DFT results

Task: estimate the PBEsol+D3(BJ) result for Ga2AlN3 [#22] (remark: doubtful: it includes the strain energy of another functional's geometry).
Answer: E − E(C2221 ordering) 2.873 meV atom⁻¹